Computed values

Al substitution for Si at the (114)[1-10] symmetric tilt GB in C11b-type MoSi2, Si substitutional site, 0.2 Å off the boundary plane, 1 solute/0.81 nm²; r²SCAN (remark: not checked against measurements); segregation energy relative to a substitutional site in bulk MoSi2 (negative = favorable segregation) 0.10 eV